HSEsol gives the (11-20) surface of Y3C2I [P-3m1] (5.6 Å film) an electron affinity of 2.94 eV.

SevenNet-l3i5+D3(BJ) (machine-learned potential) predicts that InSi2NbO8 [I-4m2] has a volume of 10.8 Å³ per atom.